Computed values

[r2SCAN on HSE06 geometries] ferroelectric orthorhombic hafnium(IV) oxide, Si-on-Hf substitution next to a missing O atom, charge +1, spin 1/2, on the O site with 4 Hf at a mean 2.18 Å, about C1 symmetry, nucleus: O with 4 Hf at 2.12 to 2.32 Å, 4.11 Å from the atom with the most spin (remark: the electron may be partly the host's own; the sign means little, as η is near 1): ¹⁷O NQCC = -1.16 MHz